Formula, System, Method, Remark, Energy change on moving the solute from its most stable bulk Mo site to the most stable segregation site (negative if bound) [eV]
C solute at the bcc Mo Σ13 (431)[-111] STGB, boundary loaded with 0.99 solute atoms per nm², RPBE, the same calculation in r2SCAN missed its lab check, -1.56